DFT results

loss of one O atom from adsorbed CCO to the Ru(0001) surface, leaving C2* and O*
functional: harmonic transition-state theory on optB88-vdW//rev-vdW-DF2
remark: the same calculation in rev-vdW-DF2 missed its lab check on barriers
decadic logarithm of the forward rate coefficient in s⁻¹ at 200 °C: -9.1
decadic logarithm of the forward rate coefficient in s⁻¹ at 300 °C: -5.5
decadic logarithm of the forward rate coefficient in s⁻¹ at 400 °C: -2.9
300 °C reverse rate constant per site at unit coverages, log10(k/s⁻¹): -5.3

elementary step Mo(C6H6)(CO)3* → Mo(C6H6)(CO)2* + CO* on Mo(110) at an O precoverage of 11.4 nm⁻², A = 1.75 nm²
functional: harmonic transition-state theory on rev-vdW-DF2
remark: this method missed its lab check on clean surfaces' barriers; the layer rearranges into a higher form than its reference, and a lower one may exist; the layer has a lower arrangement that the search missed
decadic logarithm of the forward rate coefficient in s⁻¹ at 200 °C: 8.9
decadic logarithm of the forward rate coefficient in s⁻¹ at 300 °C: 9.6
decadic logarithm of the forward rate coefficient in s⁻¹ at 400 °C: 10.0
300 °C reverse rate constant per site at unit coverages, log10(k/s⁻¹): 0.5

reaction (Cp)* → cyclo[CCHCHCHCH]* + H* on Rh(111) precovered with 3.0 I per nm², A = 1.01 nm²
functional: harmonic transition-state theory on rev-vdW-DF2
remark: this method missed its lab check on clean surfaces' barriers
decadic logarithm of the forward rate coefficient in s⁻¹ at 200 °C: 2.1
decadic logarithm of the forward rate coefficient in s⁻¹ at 300 °C: 4.0
decadic logarithm of the forward rate coefficient in s⁻¹ at 400 °C: 5.4
300 °C reverse rate constant per site at unit coverages, log10(k/s⁻¹): 8.9

the reaction Al(N(CH3)2)3I* → Al(N(CH3)2)3* + I* on Al/Sc-terminated Al3Sc(111)
functional: harmonic transition-state theory on optB88-vdW//rev-vdW-DF2
remark: the same calculation in rev-vdW-DF2 missed its lab check on barriers
decadic logarithm of the forward rate coefficient in s⁻¹ at 200 °C: 10.2
decadic logarithm of the forward rate coefficient in s⁻¹ at 300 °C: 11.0
decadic logarithm of the forward rate coefficient in s⁻¹ at 400 °C: 11.5
300 °C reverse rate constant per site at unit coverages, log10(k/s⁻¹): 5.6

elementary step CHCHCCH* + O* → CHCCHC* + OH* on Ir(211)
functional: harmonic transition-state theory on optB88-vdW//rev-vdW-DF2
remark: the same calculation in rev-vdW-DF2 missed its lab check on barriers
log₁₀(k1/s⁻¹), forward step, per site with θ = 1 for each adsorbed reactant, T = 200 °C: 0.4
log₁₀(k1/s⁻¹), forward step, per site with θ = 1 for each adsorbed reactant, T = 300 °C: 2.6
log₁₀(k1/s⁻¹), forward step, per site with θ = 1 for each adsorbed reactant, T = 400 °C: 4.3
300 °C reverse rate constant per site at unit coverages, log10(k/s⁻¹): 4.6

reaction Mo(N(CH3)2)2* + H* → Mo(N(CH3)2)* + HN(CH3)2* on Mo/N-terminated β-Mo2N(001)
functional: harmonic transition-state theory on r2SCAN+rVV10//rev-vdW-DF2
remark: the same calculation in rev-vdW-DF2 missed its lab check on barriers; the saddle is only one stage's, and another may be higher; DFT didn't follow the whole path
log₁₀(k1/s⁻¹), forward step, per site with θ = 1 for each adsorbed reactant, T = 200 °C: -5.3
log₁₀(k1/s⁻¹), forward step, per site with θ = 1 for each adsorbed reactant, T = 300 °C: -2.1
log₁₀(k1/s⁻¹), forward step, per site with θ = 1 for each adsorbed reactant, T = 400 °C: 0.2
300 °C reverse rate constant per site at unit coverages, log10(k/s⁻¹): 8.5